Computed values

Q: What does r2SCAN molecular dynamics give for the recoil ejection of F from the surface of bare amorphous InGaZnO4 plus 6.0 HF/nm² (F pushed directly away from the surface along its normal, 1 F-Zn and 1 F-In bonds holding it, 0.38 Å beneath the uppermost atom, 1.16 nm² cell at 0 K) (remark: not checked against measurements; a learned potential made the glass)?
A: The estimated asymptotic outward kinetic energy of F for an initial recoil energy of 6.466 eV is 0.43 eV and the estimated asymptotic outward kinetic energy of F for an initial recoil energy of 8.329 eV is 2.24 eV.

Q: What does r2SCAN molecular dynamics give for the recoil ejection of F from the surface of α-Al2O3(0001), clean to start with, with oxygen replaced by 2 fluorine atoms at 0.7 per nm² (F recoil perpendicular to and away from the surface, site 2.33 Å below the outermost atom, 3 F–Al surface bonds, cell area 1.37 nm², 0 K) (remark: not checked against measurements)?
A: The estimated asymptotic outward kinetic energy of F for an initial recoil energy of 14.97 eV is 0.30 eV.